1. Sc6SiTe3Se2 in No. 12: r2SCAN meta-GGA silicon electric field gradient (Vzz) 0.16 ×10²¹ V/m², (Vxx − Vyy)/Vzz at the Si site 0.19, selenium electric field gradient (Vzz) -1.76 ×10²¹ V/m², (Vxx − Vyy)/Vzz at the Se site 0.06
2. Ga2Ir4MnMg in No. 123: r2SCAN with spin–orbit coupling magnetic anisotropy energy density 5.62 MJ/m³, anisotropy energy E_ani 3.9 meV per magnetic atom
3. CuPt2Ni2 in No. 71: r2SCAN meta-GGA interband ε2 averaged over 800–2500 nm 60
4. SnCrCuSe4 in No. 74: r2SCAN meta-GGA copper electric field gradient (Vzz) 0.22 ×10²¹ V/m², (Vxx − Vyy)/Vzz at the Cu site 0.44, modulus of the copper nuclear quadrupole coupling e²Qq/h 1.16 MHz, highest nuclear quadrupole resonance frequency of copper 0.599 MHz, chromium electric field gradient (Vzz) 0.47 ×10²¹ V/m², (Vxx − Vyy)/Vzz at the Cr site 0.28
5. W4TaHf in No. 216: r2SCAN meta-GGA reflectivity at 450 nm 60 %, reflectivity at 550 nm 57 %, reflectivity at 633 nm 57 %, reflectivity at 650 nm 57 %
6. MnPd4Al5 in P4/mmm: r2SCAN meta-GGA manganese electric field gradient (Vzz) 2.42 ×10²¹ V/m², (Vxx − Vyy)/Vzz at the Mn site 0.00, modulus of the manganese nuclear quadrupole coupling e²Qq/h 19.3 MHz, highest nuclear quadrupole resonance frequency of manganese 5.78 MHz
7. Zr2Ru6B in Fm-3m: r2SCAN meta-GGA plasma frequency ωp 4.97 eV, Fermi velocity vF (rms) 3.79 ×10⁵ m/s, ρ·λ 8.69 ×10⁻¹⁶ Ω m²
8. MgAg2ZnIn in P3m1: r2SCAN meta-GGA imaginary part of the interband dielectric function at 0.5 eV 21, imaginary part of the interband dielectric function at 0.75 eV 11, imaginary part of the interband dielectric function at 1 eV 11, imaginary part of the interband dielectric function at 1.25 eV 9.3, imaginary part of the interband dielectric function at 1.5 eV 8.4, imaginary part of the interband dielectric function at 2 eV 31
9. Ca8Pt2Si in Cm: r2SCAN meta-GGA average Bader volume of Ca 18.9 Å3, average Bader volume of Pt 60.8 Å3, average Bader volume of Si 58.0 Å3
10. CuPt8Ni2 in No. 12: r2SCAN meta-GGA modulus of the copper nuclear quadrupole coupling e²Qq/h 1.67 MHz, highest nuclear quadrupole resonance frequency of copper 0.889 MHz
11. NiCoMo in No. 44: r2SCAN meta-GGA molybdenum electric field gradient (Vzz) -0.43 ×10²¹ V/m², (Vxx − Vyy)/Vzz at the Mo site 0.52, modulus of the molybdenum nuclear quadrupole coupling e²Qq/h 0.229 MHz, highest nuclear quadrupole resonance frequency of molybdenum 0.066 MHz, cobalt electric field gradient (Vzz) -5.74 ×10²¹ V/m², (Vxx − Vyy)/Vzz at the Co site 0.28
12. CoAsS in No. 198: r2SCAN meta-GGA energy separation between the two highest valence bands 0.13 eV
13. Ga5PdSc6 in No. 65: r2SCAN meta-GGA Sc 3d projected DOS at the Fermi level (states/eV per Sc atom) 0.78, Pd 4d projected DOS at the Fermi level (states/eV per Pd atom) 0.63, Ga 4s projected DOS at the Fermi level (states/eV per Ga atom) 0.032, Ga 4p projected DOS at the Fermi level (states/eV per Ga atom) 0.25
14. AgPd5S in No. 123: r2SCAN meta-GGA ρλ along the worst axis 18.3 ×10⁻¹⁶ Ω m²
15. ZrHfS in No. 156: r2SCAN meta-GGA reflectivity at 450 nm 45 %, reflectivity at 550 nm 50 %, reflectivity at 633 nm 47 %, reflectivity at 650 nm 48 %
16. NpAg2Tl2Se4 in No. 12: r2SCAN+rVV10 electron band mass 3.60 m_0
17. Sn12LaCa3 in No. 123: r2SCAN meta-GGA average Bader volume of Ca 14.4 Å3, average Bader volume of La 23.1 Å3, average Bader volume of Sn 30.3 Å3
18. Pt5Ni5W2 in No. 12: r2SCAN meta-GGA interband ε2 averaged over 800–2500 nm 63
19. Tb6NiBr10 in P-1: r2SCAN+rVV10 energy separation between the two highest valence bands 0.11 eV
20. Tl3AsPo3 in No. 160: r2SCAN+rVV10 theoretical energy gap 0.00 eV
21. Al3AuCo2Zr3 in No. 189: r2SCAN meta-GGA net spin moment 0.00 Bohr magnetons per atom
22. Ba5In4Te4Se7 in Imm2: r2SCAN+rVV10 theoretical energy gap 1.45 eV
23. AlAgCu in No. 11: r2SCAN meta-GGA ρλ along the worst axis 11.0 ×10⁻¹⁶ Ω m²
24. Ti6WZn5 in Cmmm: r2SCAN meta-GGA minimum titanium–zinc bond distance d_min 2.67 angstrom, minimum titanium–tungsten bond distance d_min 2.69 angstrom